DFT results

The v(La)× defect in La2Ir4AlSn3 [#115] (30-atom cell) was studied in HSE06 hybrid DFT, where its average DOS within approximately ±0.4 eV of the Fermi level equals 0.483 states/eV per atom. RuCo2NiRh2Al6 [#25] was studied in TM, where its average DOS within approximately ±0.4 eV of the Fermi level equals 0.343 states/eV per atom. The Rh(Co) defect in IrCo2Ni [#123] (1 in 16) was studied in DFT (PBEsol), where its average DOS within approximately ±0.4 eV of the Fermi level equals 1.339 states/eV per atom, its spin polarisation near the Fermi level equals -16.57 %, its net magnetic moment of the simulation cell (spin only) equals 31.2 μ_B and its maximum atom-resolved spin moment equals 1.647 μ_B. Within mBEEF, the Cr(V) defect in V2AlC MAX phase (1 in 16) is found to have an average DOS within approximately ±0.4 eV of the Fermi level of 0.563 states/eV per atom. Within r2SCAN meta-GGA, Bi substituting for Ti (11-fold site) in Ti2Sn [P63/mmc] (1 in 24) is found to have an average DOS within approximately ±0.4 eV of the Fermi level of 0.839 states/eV per atom. Au3Ag2 [#83] was studied in rSCAN, where its average DOS within approximately ±0.4 eV of the Fermi level equals 0.246 states/eV per atom. Within HSE06 hybrid DFT, Ga substituting for Sn (site 2 of 2) in NbMoSn2S8 [Pmm2] (1 in 4) is found to have an average DOS within approximately ±0.4 eV of the Fermi level of 0.383 states/eV per atom. Within r²SCAN+D3(BJ), the O(C) defect (site 1 of 2) in Ti2CN [#2] (1 in 6) is found to have an average DOS within approximately ±0.4 eV of the Fermi level of 0.348 states/eV per atom. The Si(Ni) defect in CsCl-type NiMn (1 in 16) was studied in DFT (PBEsol), where its average DOS within approximately ±0.4 eV of the Fermi level equals 0.864 states/eV per atom, its spin polarisation near the Fermi level equals -44.55 %, its net magnetic moment of the simulation cell (spin only) equals 65.86 μ_B and its maximum atom-resolved spin moment equals 3.389 μ_B. Within r2SCAN meta-GGA, the Va(V)× defect (site 1 of 4) in V15Rh [#221] (32-atom cell) is found to have an average DOS within approximately ±0.4 eV of the Fermi level of 1.258 states/eV per atom. La7Bi3N2 [I4/mmm] was studied in r2SCAN meta-GGA, where its average DOS within approximately ±0.4 eV of the Fermi level equals 0.758 states/eV per atom. Within r2SCAN meta-GGA, the v(Co)× defect in Rh9Co2Zn [#123] (48-atom cell) is found to have an average DOS within approximately ±0.4 eV of the Fermi level of 1.060 states/eV per atom, a spin polarisation near the Fermi level of -23.73 %, a net magnetic moment of the simulation cell (spin only) of 29 μ_B and a maximum atom-resolved spin moment of 2.276 μ_B. Bi4SeS2 [#166] was studied in PBEsol+D3(BJ), where its average DOS within approximately ±0.4 eV of the Fermi level equals 0.202 states/eV per atom. NiAl6 [P-1] was studied in vdW-DF3-opt2, where its average DOS within approximately ±0.4 eV of the Fermi level equals 0.376 states/eV per atom. The v(Ga)× defect in Ti5IrGa2 [#139] (32-atom cell) was studied in MGGAC, where its average DOS within approximately ±0.4 eV of the Fermi level equals 0.806 states/eV per atom. The Sb(Sn) defect in Mg2ScSn [#123] (1 in 8) was studied in r2SCAN meta-GGA, where its average DOS within approximately ±0.4 eV of the Fermi level equals 0.386 states/eV per atom.